Computed values

Within DFT (r2SCAN), chromatite (CaCrO4) (at 600 K) is found to have an intragranular κ_lat along the a axis (grain size 100 nm) of 2.0 W/m·K, an intragrain lattice thermal conductivity along b for a grain size of 100 nm of 2.0 W/m·K and a κ_L ∥ c (within one 100 nm grain) of 2.8 W/m·K.
Cd2SnSiAs4 (I-42m) (at 600 K) was studied in r2SCAN+rVV10, where its frequency ω at which the normalized cumulative κ_L reaches 50% equals 32 cm-1 and its frequency ω at which the normalized cumulative κ_L reaches 90% equals 88 cm-1.